First-principles data

compound  space group  system  functional  remark  electron effective mass [electron masses]  lab value
Ba2LaO6Sb  Fm-3m, no. 225  -  PBEsol+SOC  -  0.45  -
AlBN2  R3m, no. 160  -  PBEsol  -  0.42  -
O3W  P4/nmm, no. 129  under +2.25% shear between [100] and [001]  LDA  doubtful  0.22  unstrained O3W (P21/c): electron mass = 0.9 m_e (298 K, approximate value)
CSe2  P42/mnm, no. 136  -  vdW-DF-cx  doubtful  1.00  -
BiNbO4  Cmc21  -2% uniaxial strain along [010]  PBEsol  doubtful  0.73  -
Ba2O9SnZr3  P4/mmm, no. 123  -  PBEsol  -  0.97  -
C3I3N3  R-3c  -  LDA  -  1.18  -
Cl2GeLa2  R-3m, no. 166  -  rev-vdW-DF2  -  0.35  -
Ca3F2Sn  Cmcm, no. 63  at 0.5 gigapascals  HSE06  doubtful  0.51  -
Sc2Se3  Fddd  +3% uniaxial strain along [001]  LDA  doubtful  0.42  -
AsCaO6P  P312, no. 149  -  vdW-DF  -  0.60  -
BaMoSe4  I41/a, no. 88  -  LAK  -  1.02  -
C6H3I2NSe3  P-1, no. 2  -  rVV10  doubtful: the gap is so narrow that the bands may be inverted  0.71  -
Br6GeSr  R-3m, no. 166  -  SOGGA  -  0.27  -
SnBrCl  Cmmm  -  r2SCAN  -  0.30  -
Ag2Br5HfI  I4mm, no. 107  -  rev-vdW-DF2  -  0.35  -
C7BrF4N  Pna21  at 2 GPa  LDA  -  2.43  -
Al3As7Ga4  R3, no. 146  at 2 gigapascals  PBEsol  doubtful  0.08  -
BaSr2Te4Zn  P2/m, no. 10  -  r2SCAN  -  0.16  -
C5FeS5  C2/c  at 4 GPa  HSE12  -  3.29  -
N5O2Ta2Y3  I4/mmm, no. 139  at 5 gigapascals  rMS-RPBEl  -  0.13  -
Rb2KNF6  Fm-3m  -  PBEsol  -  1.84  -
Li4HF3  Pm-3m  -1.5% uniaxial strain along [111]  PBEsol  doubtful: two programs disagree under PBEsol  1.26  -
Hf2S5SeSn  P3m1, no. 156  -  rev-vdW-DF2  -  0.50  -
Bi2WO6  C2/m  -4.5% uniaxial strain along [010]  PBEsol  -  1.67  -
stannite-type CuInMn2Se4  -  [110] axis strained by +1%, remaining dimensions unchanged  PBEsol  -  0.25  -
ordered Sn0.75Ge0.25O2  Pmmm, no. 47  -  LDA  -  0.16  -
Ag2AlBSe4  I-4  -  r2SCAN-L  -  0.16  -
Cd2MgTe4Zn  R3m, no. 160  -2.25% isotropic strain within the (0001) plane  r2SCAN  -  0.12  -
NaO3U  Pm-3m, no. 221  -  PBEsol  doubtful: the gap is so narrow that the bands may be inverted  2.44  -
ferroelectric LiTaO3  R3c  +2.25% shear strain between [0001] and [11-20]  LAK  -  0.95  -
VCoSi  R-3m  -  HSE06  doubtful  3.09  -